Computed values

At the ωB97M-V/SMD//B3LYP-D4 with no outer waters level, [Ti(C2H4NO2)(OH)(H2O)3]2+ in water (distorted octahedral, singlet, ligand bound by 1 O on N and 1 carbonyl O, protonated at amide N; ligand, in any protonation state: acetohydroxamate) shows an IAO net charge q(Ti) of 1.52 e, an intrinsic atomic orbital charge on the acetohydroxamate ligand of -0.10 e, a mean q_IAO per H₂O ligand of 0.25 e, an IAO charge on the hydroxide ligand of -0.17 e and a net atomic charge of the most positive H from IAO population analysis of 0.459 e.